DFT results

compound & space group & case & functional & result \\
\hline
In3Au4MgSr2 & #115 & - & r²SCAN & Im ε_inter at ħω = 3 eV 5.5; Im ε_inter at ħω = 5 eV 5.2 \\
Ta4ZnGeC2 & P-6m2 & - & r²SCAN & optical dielectric constant (real part, 633 nm) 0.98; Im(ε) at 633 nm 17 \\
BiNi2La5 & #140 & - & r²SCAN & Ni local moment 0.14 μB \\
Cu2YbCa2O4Br2 & #139 & - & r2SCAN+U+rVV10 & atomic volume 15.7 Å³ per atom \\
Al3ZnCa3Ge2 & #189 & - & r²SCAN & calculated electronic band gap 0.00 eV \\
Ga2CoTeO8 & #65 & - & r2SCAN+U & m_e* 11.00 mₑ \\
Mg7Y3 & #12 & - & r²SCAN & C_abs/V of a small sphere in water (400–700 nm) 20 μm²/μm³; C_abs/V of a small sphere in water (700–1350 nm) 5.6 μm²/μm³ \\
Ni3Sb2Te2 & #8 & - & r²SCAN & shear modulus μ 42.9 GPa; tensile modulus 110 GPa; Poisson ratio 0.28; ρ 8.08 g/cm³; bulk modulus 81.5 GPa; Ranganathan–Ostoja-Starzewski anisotropy index 0.14 \\
Mo3W6Nb2 & #12 & - & r²SCAN & E_form -0.04 eV atom⁻¹ \\
GaAgCoLa2 & #123 & - & r²SCAN & atomic volume 25.3 Å³ per atom \\
In5Mg3 & #139 & - & r²SCAN & In 5s orbital occupancy per atom 1.4; occupied In 5s band center relative to the Fermi level -5.13 eV; In 5p orbital occupancy per atom 2.4; occupied In 5p band center relative to the Fermi level -3.26 eV \\
BiTlRbCs & #44 & - & r2SCAN+rVV10 & Rb NQCC (absolute value) 3.84 MHz; position of the highest-frequency peak in the rubidium NQR spectrum 1.93 MHz; zz component of the Tl electric-field-gradient tensor in its principal axis system 52.2 ×10²¹ V/m²; Tl-site field-gradient asymmetry parameter 0.03; zz component of the Bi electric-field-gradient tensor in its principal axis system 5.96 ×10²¹ V/m²; Bi-site field-gradient asymmetry parameter 0.32 \\
SrCoN & P42/mmc & - & r²SCAN & atomic volume 16.9 Å³ per atom \\
SrSbS2I & #11 & Mössbauer hyperfine parameters of 121Sb & r2SCAN+rVV10 & isomer shift at Sb nuclei (InSb standard) -4.74 mm/s; nuclear quadrupole coupling constant of antimony 12.22 mm/s; zz component of the Sb electric-field-gradient tensor in its principal axis system -27.9 ×10²¹ V/m²; Sb-site field-gradient asymmetry parameter 0.84 \\
Co2MgSc3 & #123 & - & r²SCAN & L* (CIELAB colour) 75; redness (a*) 0.00; CIELAB b* -1; chroma C* 1 \\
InTlRb2O4 & #10 & - & r²SCAN & energy separation between the two highest valence bands 0.00 eV \\